First-principles data

* BClBrI in P2$_{1}$/m, P = 2 GPa: r2SCAN+D3(BJ) volume per atom 27.5 Å3/atom